ZnInGaO4 (R3m), Pb on In's site, ordered model, charge +1, no free-carrier scattering, 1e20 defects/cm³, 300 K, relaxation-time approximation by r2SCAN + T-matrix and Boltzmann transport (remark: this method missed its lab check on dopants that give free carriers; the defect's scattering is probably a little low; the real, disordered material conducts heat much less well) => frequency below which phonons contribute 50% of κ<sub>L</sub> 1.6 THz, cutoff phonon mean free path for 50% accumulation of κ<sub>lat</sub> 180 nm
diffusion of the pair of substitutional Sb and a vacancy on Si sites along the (110) twin boundary in MnP-type NiSi by r2SCAN meta-GGA (remark: not checked against measurements) => energy barrier to migration along [001] 2.22 eV, energy barrier to migration along [1-10] 2.22 eV, lowest-direction migration energy relative to bulk 0.74 eV, migration barrier in the easiest direction minus the bulk's, plus the segregation energy -0.15 eV
Si<sub>30</sub>C<sub>10</sub>O<sub>55</sub>H<sub>30</sub> supercell representing OSG (SiCOH) with 1 terminal methyl per 3 Si, reaction Si-CH3 + H2S → Si-SH + CH4 of one molecule with one Si-CH3 bond, attack on Si bonded to 3 O and 1 C, cleaving one typical 1.84 Å bond to C that carries 3 H and 1 Si, at 107°, 113° and 114° to that bond by r2SCAN+rVV10 (remark: this method missed its lab check on reaction energies; the glass is a bond-switching model) => reaction free energy ΔG (T = 25 °C, p = 1 bar for each gas, byproduct desorbed into the gas) -0.50 eV, reaction free energy ΔG (T = 400 °C, p = 1 bar for each gas, byproduct desorbed into the gas) -0.44 eV, reaction free energy ΔG (T = 900 °C, p = 1 bar for each gas, byproduct desorbed into the gas) -0.36 eV
polar orthorhombic (Pca21) ZrO2, (101) film at -2% biaxial strain, uniform polarization reversal with the polar and spacer layers swapping roles by DFT (PBEsol) (remark: not checked against measurements) => polarization switching barrier 41.3 meV per formula unit, c-axis spontaneous polarization, half the polarization change on switching 59.1 μC cm⁻²
cubic BN (F-43m) containing 1.3×10²¹ cm⁻³ substitutional Ge on B sites (1.56% site fraction), regularly spaced neutral dopants, constrained to the pristine r2SCAN cell, no SO coupling by r2SCAN meta-GGA (remark: not checked against measurements) => E<sub>F</sub> − E<sub>CBM</sub> 0.473 eV
silicon (Si) (Fd-3m, no. 227), cleavage through a sheet of interstitial Ni in the (111) plane, 1 Ni per 4 primitive in-plane unit cells (planar density 1.95 × 10¹⁴ cm⁻²), electrically neutral cell, fracture plane between layers initially 2.36 Å apart by r2SCAN+rVV10 on r2SCAN geometries (remark: not checked against measurements; may depend on the slab's thickness; less certain, as the guest may lift the face's reconstruction) => change in relaxed work of separation per Ni atom (bulk-to-surface segregation energy, negative if embrittling) -1.15 eV, relative change in relaxed cleavage energy compared with the pristine crystal -10.9 %, energy per unit cross-sectional area to cleave into two relaxed surfaces 2.94 J m⁻²
ordered GeSe<sub>0.75</sub>S<sub>0.25</sub> (P-1, no. 2), Co in an interstitial position (Co<sub>i</sub>), ordered alloy, elemental reference states for all atomic chemical potentials by r2SCAN+rVV10 with HSE06 band edges (remark: a lower state may be missing; not checked against measurements) => formation energy ΔE<sub>f</sub> with the Fermi level at the center of the bandgap 1.00 eV, preferred defect charge q with the electron chemical potential at mid-gap 1 e
SiH(NMe2)3 adsorbed on hydroxylated bixbyite In2O3(111), with 3.4 bridging OH per nm², non-dissociative adsorption, θ = 0.56 nm⁻² by r2SCAN+rVV10 (remark: at best metastable, as a reacted form is lower in r2SCAN+rVV10) => energy cost of deforming the surface to its adsorbed geometry 0.10 eV, distortion energy of the adsorbate, E<sub>dist</sub>,ads 0.34 eV, adsorbate-surface interaction energy E<sub>int</sub> at the adsorbed geometry -1.66 eV, dispersion component of the adsorption energy from the nonlocal correlation functional -0.60 eV
P diffusion along the Σ5 (210)[001] symmetric tilt grain boundary in fcc Ir by DFT (PBEsol) (remark: the same calculation in r2SCAN missed its lab check) => E<sub>a</sub> along [001], with any defect formation energy included 1.79 eV, E<sub>a</sub> along [1-20], with any defect formation energy included 2.24 eV, minimum activation energy over directions, referenced to bulk diffusion -0.80 eV, lowest grain-boundary diffusion activation energy relative to bulk, including the segregation energy -2.91 eV
tetragonal P4mm PbZr<sub>0.5</sub>Ti<sub>0.5</sub>O<sub>3</sub>(001) ferroelectric capacitor with Ir(001) electrodes under short-circuit boundary conditions, 16 cation planes thick, ending in (Zr,Ti)O2 below and PbO above, ordered alloy, fcc Ir strained to fit the film, abrupt single-domain model, polarized toward the top interface, at the interface that the polarization points away from by r2SCAN+rVV10 (remark: not checked against measurements) => areal density of Ti(film)–Ir(electrode) contacts 12.6 per nm², min. contact length (film Ti to electrode Ir) 3.12 Å, ⟨d⟩ of Ti(film)–Ir(electrode) contacts 3.13 Å
gallium zinc oxide (amorphous, 2 Ga per 1 Zn), Ga atom (bonded to 4 O; 3.49 Å from the defect) at an O vacancy (charge +2; the missing O was bonded to 2 Ga and 1 Zn; nearest metals Zn at 2.2 Å, Ga at 2.7 Å, Ga at 3.3 Å, Ga at 3.5 Å and Zn at 3.5 Å) by r2SCAN meta-GGA (remark: not checked against measurements; a learned potential made the glass; without the cell's charged background, about 0.2 eV higher per unit of positive charge; with the core hole its sign may differ) => initial-state Ga 1s core-level binding energy shift relative to the Ga average in the defect-free film 0.51 eV, ΔE<sub>B</sub>(Ga 1s, initial state) with respect to the same site in the defect-free cell 0.36 eV
amorphous HfO<sub>2</sub> with 2 Cl substituted for each O at 2.5 per nm², from the bare surface, recoil ejection of HfCl4 from the surface, outward-normal kick to the whole HfCl<sub>4</sub> group incl. shared ligands, 2 Hf-O and 4 Cl-Hf bonds to the surface, Hf 2.38 Å below the highest atom, 1.19 nm² cell, 0 K by r2SCAN meta-GGA (remark: not checked against measurements; a learned potential made the glass) => unrelaxed removal energy of neutral HfCl<sub>4</sub> (all atoms fixed) 14.20 eV
reaction of Ga(CH<sub>3</sub>O)(CH<sub>3</sub>)<sub>2</sub> with CH<sub>3</sub>OH to form Ga(CH<sub>3</sub>O)<sub>2</sub>(CH<sub>3</sub>) and CH<sub>4</sub> in the gas phase by PBE0-D3(BJ)//ωB97X-D3(BJ) (remark: the same calculation in ωB97M-V missed its lab check on activation energies) => enthalpy of the singlet transition state relative to the separated reactants at 298 K 42.0 kJ/mol
theta-aluminium oxide, Ga–H complex (Ga<sub>Al</sub>–H<sub>i</sub>), charge -1, C1 symmetry, local vibrational mode: the 3rd highest of 3, a bend or wag of H across its bonds to Al and Al by RPBE at r2SCAN's lattice => ν<sub>harm</sub> 1195 cm^-1
bixbyite scandium(III) oxide, H<sub>i</sub> migration, path: the lowest for long-range travel, charge -1 by r2SCAN meta-GGA (remark: a rival form or path lies close; not checked against measurements) => activation volume for migration (positive when the barrier increases with pressure) 1.4 Å3, rate of change of the diffusion barrier with equibiaxial tensile strain in the (001) plane, lowest value over orientations -48 meV/%, rate of change of the diffusion barrier with equibiaxial tensile strain in the (001) plane, highest value over orientations 37 meV/%, smallest signed change in migration barrier per unit tensile strain over all orientations, uniaxial stress along [110] -64 meV/%, max. dE_m/dε over orientations (uniaxial stress ∥ [110], tensile ε > 0) 40 meV/%
atomic N adsorbed on GaAs(100)-(2×2), ending in As dimers with one H each, adsorbate density 0.78 nm^-2 by r2SCAN+rVV10 (remark: at best metastable, as a reacted form is lower in r2SCAN+rVV10; a bond of the surface opens) => net charge of the adsorbed species by Bader partitioning -1.51 e, adsorption-induced change in vacuum level, ΔE<sub>vac</sub> -0.05 eV, absolute value of the Hirshfeld magnetic moment on the adsorbate 0.06 μB